| Formula | Space group | System | Theory | Remark | Semilocal EA [eV] | Semilocal ionisation potential IP = E<sub>vac</sub> − E<sub>V</sub> [eV] |
|---|---|---|---|---|---|---|
| PtVO4 | I41md | (100) surface | r2SCAN+rVV10 | - | 5.52 | 6.22 |
| monoclinic Li<sub>2</sub>Ca<sub>5</sub>(CO<sub>3</sub>)<sub>6</sub>·2H<sub>2</sub>O | P2<sub>1</sub>/c | (100) face | r2SCAN+rVV10 | - | 0.76 | 5.97 |
| orthorhombic magnesium silicon nitride | Pna2<sub>1</sub> | (100) face | DFT-r2SCAN | - | 0.92 | 5.68 |
| trigonal Li<sub>6</sub>S<sub>2</sub>Te | P-31m | (10-11) face | DFT-r2SCAN | - | 2.05 | 5.01 |
| cubic Ba<sub>4</sub>O<sub>12</sub>TiZr<sub>3</sub> | Im-3m | (100) face | r2SCAN+rVV10 | from the mean of two faces 2.2 eV apart | 1.79 | 4.90 |
| monoclinic CaCd<sub>2</sub>ClHHg<sub>2</sub>O<sub>5</sub> | C2/m | (100) face | r2SCAN+rVV10 | - | 4.48 | 6.66 |
| orthorhombic GeMnO<sub>4</sub> | Cmmm | (010) face | r2SCAN+rVV10 | - | 6.48 | 7.91 |
| α-strontium metatantalate | - | (201) face | DFT-r2SCAN | - | 2.68 | 6.47 |